Simulation summary

harmonic transition-state theory on RPBE//rev-vdW-DF2 predicts that SiHCl3* dissociation into SiHCl2* and Cl* on Si-terminated NbSi2(10-12) with 5.2 preadsorbed I atoms per nm² (1.53 nm² cell) (remark: the surface itself rearranges; the reactant is unbound in this method, so this means little) has a lg(k_fwd/s⁻¹) at 200 °C of -11.4, a lg(k_fwd/s⁻¹) at 300 °C of -7.4 and a lg(k_fwd/s⁻¹) at 400 °C of -4.5. harmonic transition-state theory on rev-vdW-DF2 gives the dissociation of adsorbed CHCHNCH into adsorbed CHCHN and CH on the Al-terminated NiAl(100) surface (remark: this method missed its lab check on barriers) a lg(k_fwd/s⁻¹) at 200 °C of 6.3, a lg(k_fwd/s⁻¹) at 300 °C of 7.5, a lg(k_fwd/s⁻¹) at 400 °C of 8.3 and a log10 of the backward rate constant in site⁻¹ s⁻¹ at 300 °C and unit coverages of -2.8. harmonic transition-state theory on optB88-vdW//rev-vdW-DF2 gives the reaction Ru(cymene)(tmm)* + O* → Ru(cyclo[C(CH(CH3)2)CHCHC(CH2)CHCH])(tmm)* + OH* on Ru(0001) precovered with 7.5 O per nm² (1.59 nm² cell, cymene: p-cymene, tmm: trimethylenemethane) (remark: the same calculation in rev-vdW-DF2 missed its lab check on clean surfaces' barriers; may be too fast, as any rise to the separated fragments isn't counted) a log10(kf/s⁻¹) at 200 °C, per site at unit coverages of -3.7, a log10(kf/s⁻¹) at 300 °C, per site at unit coverages of -1.0 and a log10(kf/s⁻¹) at 400 °C, per site at unit coverages of 0.9. harmonic transition-state theory on RPBE//rev-vdW-DF2 predicts that the Langmuir–Hinshelwood step RuCl2(CO)3(a) + Al(a) → RuCl(CO)3(a) + AlCl(a) on the Al/Ru-terminated (110) face of RuAl has a log10(kf/s⁻¹) at 200 °C, per site at unit coverages of 8.7, a log10(kf/s⁻¹) at 300 °C, per site at unit coverages of 9.4, a log10(kf/s⁻¹) at 400 °C, per site at unit coverages of 10.0 and a log10 of the backward rate constant in site⁻¹ s⁻¹ at 300 °C and unit coverages of -1.3. harmonic transition-state theory on r²SCAN+rVV10//rev-vdW-DF2 gives the reaction SiBrN(CH3)2* → N(CH3)2* + SiBr* on Si-terminated HfSi(210) (axes b < c < a) (remark: the same calculation in rev-vdW-DF2 missed its lab check on barriers) a lg(k_fwd/s⁻¹) at 200 °C of 2.9, a lg(k_fwd/s⁻¹) at 300 °C of 4.7, a lg(k_fwd/s⁻¹) at 400 °C of 6.1 and a log10 of the backward rate constant in site⁻¹ s⁻¹ at 300 °C and unit coverages of 8.2. harmonic transition-state theory on r²SCAN+rVV10//rev-vdW-DF2 predicts that the elementary step Ir(CH2CHCH2)(CO)3* → Ir(CH2CHCH)(CO)3* + H* on O-covered Ir(211) with 7.7 preadsorbed O atoms per nm² (1.82 nm² cell) (remark: the same calculation in rev-vdW-DF2 missed its lab check on clean surfaces' barriers; an adsorbed state may be short-lived; it may split as it lands; a lower path, on which other bonds change too, may exist; the path may rise further; only an estimate, as no saddle converged; may be too fast, as any rise to the separated fragments isn't counted) has a lg(k_fwd/s⁻¹) at 200 °C of 5.4, a lg(k_fwd/s⁻¹) at 300 °C of 6.6 and a lg(k_fwd/s⁻¹) at 400 °C of 7.5. harmonic transition-state theory on rev-vdW-DF2 predicts that the bond-breaking step that turns adsorbed CH3CCH into adsorbed CH3CC plus hydrogen adatom on Co/Si-terminated CoSi2(110) (remark: this method missed its lab check on barriers) has a lg(k_fwd/s⁻¹) at 200 °C of -3.1, a lg(k_fwd/s⁻¹) at 300 °C of -0.2, a lg(k_fwd/s⁻¹) at 400 °C of 1.9, a log10 of the backward rate constant in site⁻¹ s⁻¹ at 300 °C and unit coverages of 6.3 and a log10 of the fraction of gas-phase collisions with the surface that lead to reaction at 300 °C of 0.0. harmonic transition-state theory on optB88-vdW//rev-vdW-DF2 gives the reaction Zr(CH3O)(MeCp)2(CH3)* → Zr(cyclo[C(CH2)CHCHCHCH])(CH3O)(MeCp)(CH3)* + H* on Si-terminated ZrSi2(021) (axes c < a < b) (remark: the same calculation in rev-vdW-DF2 missed its lab check on barriers) a lg(k_fwd/s⁻¹) at 200 °C of -1.2, a lg(k_fwd/s⁻¹) at 300 °C of 1.2, a lg(k_fwd/s⁻¹) at 400 °C of 2.9, a log10 of the backward rate constant in site⁻¹ s⁻¹ at 300 °C and unit coverages of -0.9 and a log10 of the fraction of gas-phase collisions with the surface that lead to reaction at 300 °C of -5.7. harmonic transition-state theory on optB88-vdW//rev-vdW-DF2 gives the reaction MoOF4* + Si* → MoOF3* + SiF* on Mo(110) precovered with 10.7 Si per nm² (1.12 nm² cell) (remark: the same calculation in rev-vdW-DF2 missed its lab check on clean surfaces' barriers; an adsorbed state may be short-lived; a lower path, on which other bonds change too, may exist; the barrier may be too low, as DFT didn't follow the whole path; DFT didn't follow the whole path; may be too fast, as any rise to the separated fragments isn't counted) a log10(kf/s⁻¹) at 200 °C, per site at unit coverages of 6.5, a log10(kf/s⁻¹) at 300 °C, per site at unit coverages of 7.5 and a log10(kf/s⁻¹) at 400 °C, per site at unit coverages of 8.2. harmonic transition-state theory on RPBE//rev-vdW-DF2 predicts that the surface step CH2NCCH* → CHCN* + CH2* on aluminum/copper-terminated θ-CuAl2(101) has a lg(k_fwd/s⁻¹) at 200 °C of 3.8, a lg(k_fwd/s⁻¹) at 300 °C of 5.5, a lg(k_fwd/s⁻¹) at 400 °C of 6.8, a log10 of the backward rate constant in site⁻¹ s⁻¹ at 300 °C and unit coverages of -0.7 and a log10 of the fraction of gas-phase collisions with the surface that lead to reaction at 300 °C of -0.1. harmonic transition-state theory on RPBE//rev-vdW-DF2 predicts that the reaction Rh(acac)(CO)2* → Rh(acac)(CO)* + CO* on Rh(100) (acac: acetylacetonate) has a lg(k_fwd/s⁻¹) at 200 °C of 10.8, a lg(k_fwd/s⁻¹) at 300 °C of 11.2, a lg(k_fwd/s⁻¹) at 400 °C of 11.4, a log10 of the backward rate constant in site⁻¹ s⁻¹ at 300 °C and unit coverages of 8.7 and a log10 of the fraction of gas-phase collisions with the surface that lead to reaction at 300 °C of 0.0. harmonic transition-state theory on rev-vdW-DF2 predicts that the reaction NiCpN* → Ni(Cp)* + N* on Al-terminated Ni2Al3(10-11) (remark: this method missed its lab check on barriers) has a lg(k_fwd/s⁻¹) at 200 °C of 8.0, a lg(k_fwd/s⁻¹) at 300 °C of 8.9, a lg(k_fwd/s⁻¹) at 400 °C of 9.5 and a log10 of the backward rate constant in site⁻¹ s⁻¹ at 300 °C and unit coverages of -6.3. harmonic transition-state theory on r²SCAN+rVV10//rev-vdW-DF2 gives the reaction Ti(N(CH3)2)2Cl2* + H* → Ti(N(CH3)2)Cl2* + HN(CH3)2* on Al-terminated Al3Ti(110) precovered with 17.1 H per nm² (1.4 nm² cell) (remark: the same calculation in rev-vdW-DF2 missed its lab check on clean surfaces' barriers; the layer rearranges into a higher form than its reference, and a lower one may exist; the surface itself rearranges; the search may have missed a lower arrangement of the layer; may be too fast, as any rise to the separated fragments isn't counted) a log10(kf/s⁻¹) at 200 °C, per site at unit coverages of -2.9, a log10(kf/s⁻¹) at 300 °C, per site at unit coverages of -0.1 and a log10(kf/s⁻¹) at 400 °C, per site at unit coverages of 1.8. harmonic transition-state theory on RPBE//rev-vdW-DF2 gives the reaction SiHOC(CH3)(CHC(CH3)(O))* → acac* + SiH* on Sc/Si-terminated ScSi(010) (axes c < a < b) (acac: acetylacetonate) a lg(k_fwd/s⁻¹) at 200 °C of 10.2, a lg(k_fwd/s⁻¹) at 300 °C of 10.7, a lg(k_fwd/s⁻¹) at 400 °C of 11.1 and a log10 of the backward rate constant in site⁻¹ s⁻¹ at 300 °C and unit coverages of 1.6. harmonic transition-state theory on optB88-vdW//rev-vdW-DF2 predicts that the reaction Al(hfac)Cl* → Al(hfac)* + Cl* on Al/Cu-terminated η2-CuAl(001) (axes b < c < a) (hfac: hexafluoroacetylacetonate) (remark: the same calculation in rev-vdW-DF2 missed its lab check on barriers) has a lg(k_fwd/s⁻¹) at 200 °C of 6.1, a lg(k_fwd/s⁻¹) at 300 °C of 7.3, a lg(k_fwd/s⁻¹) at 400 °C of 8.1 and a log10 of the backward rate constant in site⁻¹ s⁻¹ at 300 °C and unit coverages of 10.9. harmonic transition-state theory on optB88-vdW//rev-vdW-DF2 gives the surface step SiI3N(C(CH3)(NCH3))(CH3)* → SiI2N(C(CH3)(NCH3))(CH3)* + I* on the Ni/Si-terminated NiSi(010) surface (axes b < a < c) (remark: the same calculation in rev-vdW-DF2 missed its lab check on barriers; a lower, chelated state may have been missed) a lg(k_fwd/s⁻¹) at 200 °C of 10.9, a lg(k_fwd/s⁻¹) at 300 °C of 11.3 and a lg(k_fwd/s⁻¹) at 400 °C of 11.6. harmonic transition-state theory on RPBE//rev-vdW-DF2 gives the reaction MoF3* → MoF2* + F* on Si-terminated hexagonal MoSi2(10-11) (remark: the surface itself rearranges; a bond is so stretched that an adsorbate may be little more than its pieces; the saddle has no imaginary mode on a rigid slab; the path may not begin at the reactant's pose) a lg(k_fwd/s⁻¹) at 200 °C of 11.0, a lg(k_fwd/s⁻¹) at 300 °C of 11.3 and a lg(k_fwd/s⁻¹) at 400 °C of 11.4. harmonic transition-state theory on rev-vdW-DF2 predicts that SiH3N(CH3)2(ads) → SiH2N(CH3)2(ads) + H(ads) on Si-terminated Mo3Si(110), CO-precovered at 3.0 nm⁻² (1.35 nm² cell) (remark: this method missed its lab check on clean surfaces' barriers; may be too fast, as any rise to the separated fragments isn't counted) has a lg(k_fwd/s⁻¹) at 200 °C of 12.4, a lg(k_fwd/s⁻¹) at 300 °C of 12.6, a lg(k_fwd/s⁻¹) at 400 °C of 12.7 and a log10 of the reactive sticking coefficient at 300 °C, neglecting site blocking by the layer of 0.0. harmonic transition-state theory on r²SCAN+rVV10//rev-vdW-DF2 predicts that the reaction CH3O* → HCHO* + H* on Al-terminated D023-ZrAl3(110) (remark: the same calculation in rev-vdW-DF2 missed its lab check on barriers) has a lg(k_fwd/s⁻¹) at 200 °C of -7.7, a lg(k_fwd/s⁻¹) at 300 °C of -4.2, a lg(k_fwd/s⁻¹) at 400 °C of -1.7 and a log10 of the backward rate constant in site⁻¹ s⁻¹ at 300 °C and unit coverages of 3.3. harmonic transition-state theory on rev-vdW-DF2 gives dissociation of adsorbed HCHO into HCO* and H* on Si-terminated Mo5Si3(110) (remark: this method missed its lab check on barriers) a lg(k_fwd/s⁻¹) at 200 °C of 5.1, a lg(k_fwd/s⁻¹) at 300 °C of 6.6, a lg(k_fwd/s⁻¹) at 400 °C of 7.6, a log10 of the backward rate constant in site⁻¹ s⁻¹ at 300 °C and unit coverages of 7.2 and a log10 of the fraction of gas-phase collisions with the surface that lead to reaction at 300 °C of 0.0. harmonic transition-state theory on RPBE//rev-vdW-DF2 gives the bond-breaking step that turns adsorbed HfF2 into adsorbed HfF plus fluorine adatom on Hf/N-terminated HfN(100) a lg(k_fwd/s⁻¹) at 200 °C of -5.3, a lg(k_fwd/s⁻¹) at 300 °C of -2.1, a lg(k_fwd/s⁻¹) at 400 °C of 0.1 and a log10 of the backward rate constant in site⁻¹ s⁻¹ at 300 °C and unit coverages of 1.3. harmonic transition-state theory on optB88-vdW//rev-vdW-DF2 predicts that the reaction Sc(acac)3* → Sc(CH3C(O)CHC(CH2)O)(acac)2* + H* on Al/Sc-terminated Al3Sc(111) precovered with 1.5 acac per nm² (2.03 nm² cell, acac: acetylacetonate) (remark: the same calculation in rev-vdW-DF2 missed its lab check on clean surfaces' barriers; the barrier may be too high, as the path starts above the reactants' lowest state; the layer rearranges into a higher form than its reference, and a lower one may exist; may be too fast, as any rise to the separated fragments isn't counted) has a lg(k_fwd/s⁻¹) at 200 °C of 3.5, a lg(k_fwd/s⁻¹) at 300 °C of 5.1, a lg(k_fwd/s⁻¹) at 400 °C of 6.3 and a log10 of the reactive sticking coefficient at 300 °C, neglecting site blocking by the layer of 0.0. harmonic transition-state theory on RPBE//rev-vdW-DF2 predicts that the reaction CH2CHCH2* → CH2CHCH* + H* on Si-terminated MnP-type RhSi(011) (axes b < a < c) precovered with 6.3 Cl per nm² (1.58 nm² cell) (remark: the barrier may be too low, as DFT didn't follow the whole path) has a lg(k_fwd/s⁻¹) at 200 °C of 2.4, a lg(k_fwd/s⁻¹) at 300 °C of 4.3, a lg(k_fwd/s⁻¹) at 400 °C of 5.7 and a log10 of the backward rate constant in site⁻¹ s⁻¹ at 300 °C and unit coverages of 3.5. harmonic transition-state theory on RPBE//rev-vdW-DF2 predicts that the reaction NiCp(NO)* → Ni(cyclo[CCHCHCHCH])(NO)* + H* on Ni-terminated δ-Ni2Si(100) (axes b < a < c) precovered with 22.9 Ni per nm² (1.05 nm² cell) (remark: the program warned about an electronic state; may be too fast, as any rise to the separated fragments isn't counted) has a lg(k_fwd/s⁻¹) at 200 °C of 2.9, a lg(k_fwd/s⁻¹) at 300 °C of 4.7, a lg(k_fwd/s⁻¹) at 400 °C of 6.0 and a log10 of the fraction of gas-phase collisions with the surface that lead to reaction at 300 °C of 0.0.